First-principles data

[HSE06] Li3MnSbO6 in C2, #5: calculated E_gap = 4.19 eV